Simulation summary

cyclo-CH₂CH₂CH₂CH₂CH adsorbed on the Hf/N-terminated HfN(100) surface by rev-vdW-DF2 (remark: this method missed its lab check; the program warned about an electronic state) -> formation energy referenced to gas-phase CH₄ and H₂ 3.14 eV
otherwise clean GaAs(001)-β2(2×4) surface, reaction C2H5* → H* + C2H4(g) (β-hydride elimination; the group's β H atom goes to a surface As atom that is bonded to its site) at a threefold atom at the trench's edge and the dimer atom that it bears (Ga-C2H5 and bare As), 2.55 nm² cell by r2SCAN+rVV10 -> transition-state interatomic distance of the H–As bond made in the reaction 1.61 Å, TS bond length of the C–H bond that is cleaved 1.79 Å, transition-state interatomic distance of the Ga–C bond broken in the reaction, smaller of two values 2.05 Å, transition-state interatomic distance of the Ga–C bond broken in the reaction, larger of two values 2.91 Å, lower bound on the imaginary vibrational wavenumber of the transition state 698 cm-1
Ge (space group Fd-3m), Zr on Ge's site at the intrinsic stacking fault on (111), charge 0 by r2SCAN (VASP) (remark: not checked against measurements; a lower structure may be missing) -> ΔE_seg (site adjacent to the fault plane, nearest position, negative = segregation favored) -0.437 eV, segregation energy at the lowest-energy site near the fault (negative = bound) -0.455 eV, change in fault energy per 1% of sites, estimated for a dilute random solid solution -22.3 mJ/m²
diffusion of the O vacancy in bulk monoclinic HfO2, charge +2 by HSE06 (remark: not checked against measurements; no finite-size charge correction) -> migration energy 0.84 eV
elementary step Ti(C₂H₅)(CH₃)Cl₂* → Ti(C₂H₄)(CH₃)Cl₂* + H* on the Al-terminated (110) surface of γ-TiAl by r2SCAN+rVV10//rev-vdW-DF2 (remark: this method puts whole depositions too far uphill; the slab's lower magnetic state isn't used) -> ΔEr (each adsorbed species calculated separately) 0.07 eV
N₂ adsorbed on Ru(0001) precovered with 1 ML H in fcc hollows, coverage 0.99 per nm², intact by r2SCAN+rVV10 (remark: not checked against measurements) -> adsorption energy, negative when adsorption is favourable -0.11 eV
4H-carborundum, Cl–vacancy defect pair (Cl(C)–Va(C)), on the hexagonal site of C and the hexagonal site of C, net spin 1 μB at charge 0 and 0 μB at charge -1 by HSE06 (remark: such energies were too low in their lab check) -> vertical electron photoionization energy of the defect in charge state -1 0.86 eV, Eem^vert (h⁺ capture, initial q = -1) 2.28 eV
NH₂/NH-terminated amorphous Si₃N₄ (4.3 NH₂/nm², 4.3 NH/nm²), reaction N-[C3H7Cl2Si]* + HfCl4 → N-HfCl3* + [C3H7Cl2Si]Cl at a full inhibitor layer of trichloro(propyl)silane (bound by Si(nPr)Cl3 + H* → SiC3H7Cl2* + HCl; 2.6 per nm²), less one molecule per cell,, 1.16 nm² cell by rev-vdW-DF2//r2SCAN+rVV10 (remark: not checked against measurements; an unconfirmed saddle; its edge-sharing tetrahedra may be unusually reactive; one patch of a glass that a learned potential made; the slab has a lower form) -> ETS − E(separated reactants) 1.11 eV, Ea from the adsorbed state 1.54 eV
the reaction CH3CHCH* → CH2CHCH* + H* on Co/Si-terminated CoSi2(110) by rev-vdW-DF2 (remark: not checked against measurements) -> ΔEr (each adsorbed species calculated separately) 0.06 eV
a-InGaZnO₄, O vacancy (charge +1; the missing O was bonded to 2 In and 1 Ga; nearest metals Ga at 1.9 Å, In at 2.1 Å, In at 3.0 Å, Ga at 3.7 Å and Ga at 3.7 Å) by r2SCAN (remark: not checked against measurements; a learned potential made the glass; it may ionize in a larger cell; this form is never the stable one in HSE06) -> In, Ga and H hyperfine-induced ESR width (SD of the full spectrum about its centre) 106.7 mT, standard deviation of the complete electron paramagnetic resonance line shape from hyperfine coupling to all indium, gallium and hydrogen nuclei but the single largest contributor 69.8 mT, unpaired-spin participation ratio relative to the cell size (about 170 atoms) 0.042
gaseous Ta(NEtMe), name: (ethylmethylamido)tantalum by ωB97M-V//ωB97X-D3(BJ) (remark: not a one-electron transition, so may not be a spectrum's first strong band) -> Ta 6s character of the orbital vacated on vertical ionization 81 %, Ta 5d character of the orbital vacated on vertical ionization 15 %, r_rms of the orbital vacated on vertical ionisation 1.9 Å
ZnO (P63mc) with Mo on 6.25% of the Zn sites (2.6×10²¹ cm⁻³), periodic array of neutral dopants, at the undoped r2SCAN lattice, no spin-orbit coupling by TASK on r2SCAN geometries (remark: the same calculation in HSE06 missed its lab check; the band is ill-defined, so it's taken as rigid; dopant states pin the Fermi level, so the carrier count is an estimate) -> EF − E_VBM 3.489 eV, energy upshift ΔE of the fundamental absorption edge 1.586 eV
SiOCH model surface of methylated a-SiO₂ (2.8 Si-CH₃/nm², 1.4 OH/nm²), reaction O-H* + Ru(tmm)(CO)3 → O-Ru(CO)3(tmm·H)* (Ru(tmm)(CO)3 = tricarbonyl(trimethylenemethane)ruthenium) at a full inhibitor layer of 1,3-dimethylimidazol-2-ylidene (bound by IMe + H* → C5H9N2*; 0.7 per nm²), 1.45 nm² cell by HSE06-D3(BJ)//r2SCAN+rVV10 (remark: not checked against measurements; from a constrained structure, not a true saddle; one patch of a glass that a learned potential made; the slab may have a lower form; the true top may be higher) -> ETS − E(separated reactants) 0.50 eV, Ea from the adsorbed state 1.08 eV, transition-state energy difference between the inhibited and uninhibited surfaces (inhibited − uninhibited, each at its best site) 0.06 eV
GaN (P63mc) with Ge on 2.08% of the Ga sites (9.2×10²⁰ cm⁻³), periodic array of neutral dopants, at the undoped r2SCAN lattice, no spin-orbit coupling by LAK on r2SCAN geometries (remark: the same calculation in HSE06 missed its lab check) -> c-axis electron conductivity mass of the pristine host under equivalent rigid-band n-type doping 0.390 mₑ, optical effective mass perpendicular to the c axis (undoped host, rigid bands, same electron concentration) 0.437 mₑ
aluminium nitride, vacancy–H defect pair (Va(N)–Hᵢ), charge -2, atom: Al with 3 N at 1.92 to 1.97 Å, 1.9 Å from the defect by HSE06 ΔSCF on r2SCAN geometries (remark: such values missed their lab check, which had only other elements) -> ΔEB(Al 2p) relative to the perfect crystal -1.83 eV
nickel disilicide, B step edge (close-packed, triangular microfacet) on the (111) face, fluorite structure, unreconstructed, terrace ending in a whole Si-Ni-Si layer, one layer high, from the vicinal (221) surface with terraces 11.0 Å wide, third lowest-energy edge termination in PBEsol at midway chemical potentials, whose least coordinated atom is Si with 4 neighbours, with 1 more Si atom per period than the crystal and its terraces would have, for the Si atom with 9 neighbours within 2.80 Å by PBEsol -> displacement Δz from the ideal bulk site along the outward normal of the vicinal surface 0.33 Å, average bond length change relative to bulk 2.7 %